Simulation summary

Compound, Symmetry, System, Theory, Volume [Å3/atom]
AlGa4P3Sb2, R3m, -, PET-MAD-S 1.6 (machine-learned potential), 24
F6Mg2Sr, P-31m, -, LDA, 13
Cd2Sn2P3Sb, C2, +4.5% biaxial strain in the (010) plane, HISS, 28
Cd2SeTe5Zn4, Cm, -, PET-MAD-S 1.6 (machine-learned potential), 30